| Formula | Case | Functional | Remark | Result |
|---|---|---|---|---|
| α-cristobalite SiO2(101) with 4.9 OCH3 per nm² | reaction BuSH → SBu* + H* (by S-H scission, opening one of the surface's Si-O bonds; BuSH = butanethiol), 1.63 nm² cell | ωB97M-V//r2SCAN+rVV10 | r2SCAN+rVV10 missed its lab check on barriers | activation barrier (from the adsorbed state) 1.97 eV; transition-state energy (relative to the separated reactants) 1.43 eV |
| otherwise H-terminated Si(001)-(2×1) | reaction GeH3C4H9(g) → GeH2C4H9* + H* (dissociative adsorption) at the two atoms of one dimer (bare Si and bare Si), 2.36 nm² supercell | rev-vdW-DF2//r2SCAN+rVV10 | r2SCAN+rVV10 missed its lab check on barriers | activation barrier (from the adsorbed state) 0.28 eV; transition-state energy (relative to the separated reactants) -0.37 eV; reverse barrier 2.15 eV; overall barrier (largest rise from any state to a later one) 0.28 eV |